Crystal  Space group  Case  Functional  Result
Tl2CuCdScTe4  P3m1  -  r²SCAN  magnetization M 0.0 μ_B/atom
Tb3Ge2ReO12  C2/c  -  r²SCAN  calculated density 7.68 g/cm^3; E_hull (compound itself excluded from the hull) -42 meV atom⁻¹
GaAlSb2  P-4m2  temperature: 300  r2SCAN+rVV10  κL along the highest-κ direction at 300 K (r2SCAN, BTE) 43.16 W m-1 K-1; average lattice thermal conductivity κL at 300 K without isotope scattering (Boltzmann transport equation, r2SCAN) 42.62 W m-1 K-1; four-phonon scattering rate of heat-carrying phonons normalized to their total rate at 300 K (Boltzmann equation, r2SCAN functional) 21.4 %; MFP below which phonons contribute 50% of κ_lat at 300 K (r²SCAN, BTE) 1074.4 nm; κph,a (300 K, r2SCAN BTE) 43.16 W m-1 K-1; κph(300 K) parallel to b from the Peierls–Boltzmann equation at the r²SCAN level 43.16 W m-1 K-1
δ-GeS2  I41/acd  -  TASK  computed energy difference ΔEg between the smallest direct and fundamental band gaps in TASK 0.01 eV
Cs8Zn3BeTi4O16  Pm  -  r2SCAN, static, by perturbation theory  static SHG d_max (parallel polarizations) 4.55 pm/V; static powder d_eff 2.62 pm/V
Na2S3  C2/c  -  HSE06, on the structure from r2SCAN+rVV10  high-frequency dielectric constant (HSE06) 4.15
Mg5Al15O3  P4/mmm  -  r²SCAN  magnetization M 0.0 μ_B/atom
Ba3SrSc2Ta2O12  Pn-3m  -  r²SCAN  bulk modulus B 164 GPa
Ca5Sm2Rh (001)  Cmcm  -  GGA-PBEsol  WF 3.0 eV
Cu3In  Cmcm  -  LDA  magnetization M 0.0 μ_B/atom
Zn4AlO5  I-4  -  r2SCAN, for the best-conducting or the mean polarisation  lowest plasmon energy for the most conductive or the average polarisation 2.00 eV
TlFeOF2  P4/mmm  -  r2SCAN+U  maximum local magnetic moment 3.84 μB; saturation magnetization 0.00 T; FM stabilisation energy against the most favourable competing order -182 meV per magnetic atom